Compound  Symmetry  Functional  Distance to the convex hull [meV atom⁻¹]  E_coh [eV/atom]  ρ [g cm⁻³]
C11H12OS2  P-1, no. 2  r2SCAN+rVV10  158  4.77  1.50
SrAgAlF6  P-31c, no. 163  DFT-r2SCAN  45  4.87  4.24